ωB97M-V/SMD//B3LYP-D4 with 12 explicit outer waters predicts that [Ce(H2O)8]³⁺(aq) + C6H4O2²⁻(aq) ⇌ [Ce(C6H4O2)(H2O)6]⁺(aq) + 2 H2O (ligand, in any protonation state: catecholate) (remark: this method missed its lab check; the method's mean absolute error on like measurements is 1.8 log units) has a log10 of the binding constant at 25 °C of 14.2 and a standard Gibbs energy of reaction at 25 °C of -80.8 kJ/mol.
PBE0-D3(BJ)/SMD//B3LYP-D4 with no outer waters gives the aqueous equilibrium [Co(H2O)6]²⁺ + F⁻ ⇌ [CoF(H2O)5]⁺ + H2O (remark: the same calculation in ωB97M-V/SMD missed its lab check; the method's mean absolute error on like measurements is 8.8 log units) a log10 of the binding constant at 25 °C of 13.4.
ωB97M-V/SMD//B3LYP-D4 with 12 explicit outer waters gives [Sn(NH3)2(H2O)2]²⁺ + NH3 = [Sn(NH3)3(H2O)2]²⁺ (aqueous) (remark: this method missed its lab check; the method's mean absolute error on like measurements is 1.8 log units) a log10 of the binding constant at 25 °C of 2.1 and a standard Gibbs energy of reaction at 25 °C of -12.1 kJ/mol.
ωB97M-V/SMD//B3LYP-D4 with no outer waters gives the aqueous equilibrium [PbCl(H2O)3]⁺ + Cl⁻ ⇌ [PbCl2(H2O)] + 2 H2O (remark: this method missed its lab check; the method's mean absolute error on like measurements is 8.1 log units) a log10 of the binding constant at 25 °C of 8.6 and a standard Gibbs energy of reaction at 25 °C of -49.0 kJ/mol.
PBE0-D3(BJ)/SMD//B3LYP-D4 with no outer waters predicts that NH3 binding to [Cr(NH3)2(H2O)4]³⁺ in water (giving [Cr(NH3)3(H2O)3]³⁺ + H2O) (remark: the same calculation in ωB97M-V/SMD missed its lab check; the method's mean absolute error on like measurements is 8.8 log units) has a log10 of the binding constant at 25 °C of 7.8.
r2SCAN-D4/SMD//B3LYP-D4 with no outer waters gives the reaction [Ag(H2O)5]⁺ + C3H2O4²⁻ ⇌ [Ag(C3H2O4)(H2O)2]⁻ + 3 H2O in aqueous solution (ligand, in any protonation state: malonate) (remark: the same calculation in ωB97M-V/SMD missed its lab check; the method's mean absolute error on like measurements is 8.8 log units; a structure keeps a stray imaginary mode) a log10 of the binding constant at 25 °C of 7.8.
r2SCAN-D4/SMD//B3LYP-D4 with 12 explicit outer waters predicts that [Ga(H2O)6]³⁺(aq) + H2P2O7²⁻(aq) ⇌ [Ga(H2P2O7)(H2O)4]⁺(aq) + 2 H2O (ligand, in any protonation state: pyrophosphate) (remark: the same calculation in ωB97M-V/SMD missed its lab check; the method's mean absolute error on like measurements is 1.9 log units) has a log10 of the binding constant at 25 °C of 5.0.
PBE0-D3(BJ)/SMD//B3LYP-D4 with 12 explicit outer waters gives C6H5N3 binding to [Co(H2O)6]³⁺ in water (giving [Co(C6H5N3)(H2O)5]³⁺ + H2O) (ligand, in any protonation state: benzotriazole) (remark: the same calculation in ωB97M-V/SMD missed its lab check; the method's mean absolute error on like measurements is 2.2 log units) a log10 of the binding constant at 25 °C of 3.5.
ωB97M-V/C-PCM//B3LYP-D4 with no outer waters predicts that the complexation equilibrium [Ni(C2H4NO2)(H2O)4]⁺ + C2H4NO2⁻ ⇄ [Ni(C2H4NO2)2(H2O)2] + 2 H2O in water (ligand, in any protonation state: glycinate) (remark: the same calculation in ωB97M-V/SMD missed its lab check) has a log10 of the binding constant at 25 °C of 14.0.
LC-ωPBE-D3(BJ)/SMD//B3LYP-D4 with no outer waters gives the ligand substitution [Fe(H2O)6]²⁺ + H3SiO4⁻ ⇄ [Fe(H3SiO4)(H2O)5]⁺ + H2O in aqueous medium (ligand, in any protonation state: silicate) (remark: the same calculation in ωB97M-V/SMD missed its lab check; the method's mean absolute error on like measurements is 8.8 log units) a log10 of the binding constant at 25 °C of 10.8.
LC-ωPBE-D3(BJ)/SMD//B3LYP-D4 with no outer waters gives [Bi(H2O)8]³⁺(aq) + SO4²⁻(aq) ⇌ [Bi(SO4)(H2O)6]⁺(aq) + 2 H2O (ligand, in any protonation state: sulfate) (remark: the same calculation in ωB97M-V/SMD missed its lab check; the method's mean absolute error on like measurements is 8.8 log units) a log10 of the binding constant at 25 °C of 14.6.
PBE0-D3(BJ)/SMD//B3LYP-D4 with 12 explicit outer waters gives C3H4N2 binding to [In(C3H4N2)(H2O)5]³⁺ in water (giving [In(C3H4N2)2(H2O)4]³⁺ + H2O) (ligand, in any protonation state: imidazole) (remark: the same calculation in ωB97M-V/SMD missed its lab check; the method's mean absolute error on like measurements is 2.2 log units) a log10 of the binding constant at 25 °C of 4.2.
ωB97M-V/SMD//B3LYP-D4 with 12 explicit outer waters predicts that the reaction of [Cu(H2O)6]²⁺ with CO3²⁻ in water to give [Cu(CO3)(H2O)4] and 2 H2O (ligand, in any protonation state: carbonate) (remark: this method missed its lab check; the method's mean absolute error on like measurements is 1.8 log units) has a log10 of the binding constant at 25 °C of 10.9 and a standard Gibbs energy of reaction at 25 °C of -62.4 kJ/mol.
ωB97M-V/SMD//B3LYP-D4 with no outer waters predicts that aqueous complex formation ([Cu(H2O)6]^2+ + HS^- = [Cu(HS)(H2O)4]^+ + 2 H2O) (ligand, in any protonation state: sulfide) (remark: this method missed its lab check; the method's mean absolute error on like measurements is 8.1 log units) has a log10 of the binding constant at 25 °C of 16.1 and a standard Gibbs energy of reaction at 25 °C of -91.6 kJ/mol.
LC-ωPBE-D3(BJ)/SMD//B3LYP-D4 with no outer waters gives C2H3N3 binding to [Bi(H2O)8]³⁺ in water (giving [Bi(C2H3N3)(H2O)7]³⁺ + H2O) (ligand, in any protonation state: 1,2,4-triazole) (remark: the same calculation in ωB97M-V/SMD missed its lab check; the method's mean absolute error on like measurements is 8.8 log units) a log10 of the binding constant at 25 °C of 0.6.
r2SCAN-D4/SMD//B3LYP-D4 with 12 explicit outer waters predicts that the aqueous equilibrium [Au(H2O)4]³⁺ + C2H3O2⁻ ⇌ [Au(C2H3O2)(H2O)3]²⁺ + H2O (ligand, in any protonation state: acetate) (remark: the same calculation in ωB97M-V/SMD missed its lab check; the method's mean absolute error on like measurements is 1.9 log units) has a log10 of the binding constant at 25 °C of 4.6.
PBE0-D3(BJ)/SMD//B3LYP-D4 with no outer waters gives the aqueous equilibrium [Ag(S2O3)(H2O)]⁻ + S2O3²⁻ ⇌ [Ag(S2O3)2]³⁻ + H2O (ligand, in any protonation state: thiosulfate) (remark: the same calculation in ωB97M-V/SMD missed its lab check; the method's mean absolute error on like measurements is 8.8 log units) a log10 of the binding constant at 25 °C of 12.5.
PBE0-D3(BJ)/SMD//B3LYP-D4 with no outer waters predicts that the ligand substitution [Ru(H2O)6]²⁺ + C3H3N2⁻ ⇄ [Ru(C3H4N2)(OH)(H2O)4]⁺ + H2O in aqueous medium (ligand, in any protonation state: imidazole) (remark: the same calculation in ωB97M-V/SMD missed its lab check; the method's mean absolute error on like measurements is 8.8 log units) has a log10 of the binding constant at 25 °C of 19.7.
ωB97M-V/C-PCM//B3LYP-D4 with no outer waters gives the aqueous equilibrium [Ni(H2O)6]²⁺ + CN⁻ ⇌ [Ni(CN)(H2O)5]⁺ + H2O (ligand, in any protonation state: cyanide) (remark: the same calculation in ωB97M-V/SMD missed its lab check) a log10 of the binding constant at 25 °C of 12.8.
LC-ωPBE-D3(BJ)/SMD//B3LYP-D4 with no outer waters gives the aqueous equilibrium [Cu(H2O)6]²⁺ + C4H4O5²⁻ ⇌ [Cu(C4H4O5)(H2O)5] + H2O (ligand, in any protonation state: L-malate) (remark: the same calculation in ωB97M-V/SMD missed its lab check; the method's mean absolute error on like measurements is 8.8 log units) a log10 of the binding constant at 25 °C of 13.6.
PBE0-D3(BJ)/SMD//B3LYP-D4 with no outer waters gives the substitution of H2O in [MoCl(H2O)5]²⁺ by Cl⁻ to give [MoCl2(H2O)4]⁺ in water (remark: the same calculation in ωB97M-V/SMD missed its lab check; the method's mean absolute error on like measurements is 8.8 log units) a log10 of the binding constant at 25 °C of 12.1.
ωB97M-V/SMD//B3LYP-D4 with no outer waters gives [Fe(H2O)6]^3+ + C4H4NO2^- <=> [Fe(C4H5NO2)(OH)(H2O)4]^2+ + H2O (aqueous) (ligand, in any protonation state: succinimidate) (remark: this method missed its lab check; the method's mean absolute error on like measurements is 8.1 log units) a log10 of the binding constant at 25 °C of 19.1 and a standard Gibbs energy of reaction at 25 °C of -109.1 kJ/mol.
ωB97M-V/SMD//B3LYP-D4 with no outer waters gives [Co(H2O)6]^3+ + H3SiO4^- <=> [Co(H3SiO4)(H2O)5]^2+ + H2O (aqueous) (ligand, in any protonation state: silicate) (remark: this method missed its lab check; the method's mean absolute error on like measurements is 8.1 log units) a log10 of the binding constant at 25 °C of 20.5 and a standard Gibbs energy of reaction at 25 °C of -116.8 kJ/mol.
DLPNO-CCSD(T)/CBS//B3LYP-D4 plus ωB97M-V/SMD solvation with no outer waters gives the aqueous equilibrium [AlF(H2O)5]²⁺ + F⁻ ⇌ [AlF2(H2O)4]⁺ + H2O (remark: the same calculation in ωB97M-V/SMD missed its lab check; the method's mean absolute error on like measurements is 9.5 log units) a log10 of the binding constant at 25 °C of 25.6.